Computed values

| Crystal | Symmetry | Case | Functional | Result |
|---|---|---|---|---|
| tetragonal AlGa4Zn3Ca2 | P-4m2 | cadmium at the aluminum position (Cd_Al), substituted fraction x = 1/4 | DFT (PBEsol) | density of states within about 0.4 eV of the Fermi level 0.311 states/eV per atom |
| RuO2 | Pa-3 | W substituting for Ru, 1 in 8 | r2SCAN+SOC | density of states within about 0.4 eV of the Fermi level 0.564 states/eV per atom |
| tetragonal SnAuAg4Sb2 | P-4m2 | - | rMS-RPBEl | density of states within about 0.4 eV of the Fermi level 0.343 states/eV per atom |
| ScAl2Si2 | P-3m1 | Mn substituting for Sc, 11.1% Mn | r2SCAN meta-GGA | density of states within about 0.4 eV of the Fermi level 0.292 states/eV per atom; spin polarisation near the Fermi level -2.95 %; net spin moment of the cell 4.555 μB; largest spin moment on one atom 4.051 μB |
| orthorhombic PdSi | - | arsenic at the silicon position (As_Si), substituted fraction x = 1/16 | HSE12s | density of states within about 0.4 eV of the Fermi level 0.237 states/eV per atom |
| hexagonal SnAg6Sb | P-6m2 | - | PBEsol+D3 | density of states within about 0.4 eV of the Fermi level 0.287 states/eV per atom |
| cubic Ni4PtHf | F-43m | - | r2SCAN meta-GGA | density of states within about 0.4 eV of the Fermi level 1.031 states/eV per atom |
| monoclinic Sn2SbTe3Se | C2 | - | DFT (PBEsol) | density of states within about 0.4 eV of the Fermi level 0.366 states/eV per atom; energy of mixing from Sn2SbSe4 and Sn2SbTe4 in the Fdd2 structure 14.94 meV/atom |
| Co3NiP4 | Pm | - | r2SCAN+rVV10 | density of states within about 0.4 eV of the Fermi level 0.506 states/eV per atom |
| K2IrO4 | C2/m | - | SOGGA11 | density of states within about 0.4 eV of the Fermi level 0.489 states/eV per atom; spin polarisation near the Fermi level 42.06 % |
| trigonal Ga2Cu2ScY | P-3m1 | - | DFT-LDA | density of states within about 0.4 eV of the Fermi level 0.581 states/eV per atom |
| Sc4Ga2CN | P-3m1 | neutral Ga-on-Sc antisite (next to 3 N), 32-atom cell | r2SCAN+SOC | density of states within about 0.4 eV of the Fermi level 0.368 states/eV per atom |